Calculated properties

compound	symmetry	method	remark	energy of mixing from NiSn2 and NiIn2 in the Fm-3m structure [meV/atom]
Ni4In5Sn3	P-43m	SCAN	doubtful	-31.61